Calculated properties

crystal  space group  case  method  calculated largest energy gap near the Fermi level [eV]  calculated electronic gap between occupied and empty levels [eV]
rhombohedral Al3GaInSb5  R3m, rhombohedral  germanium atom occupying an antimony lattice site (Ge(Sb)) (site 3 of 5), substituted fraction x = 1/20  hybrid DFT (HSE06)  0.846  0.000